DFT results

formula, symmetry, functional, result
delafossite CuScO2, R-3m, DSH, strong optical absorption onset E_onset at 10 μm⁻¹ 4.604 eV; reflectivity at 589 nm 13.10 %; RI at 589 nm 2.135; extinction coefficient at 589 nm 0.000; RI at 193 nm 2.010; extinction coefficient at 193 nm 1.101
EuFCl, P4/nmm, hybrid DFT (HSE06), net spin moment 2.3 μ_B/atom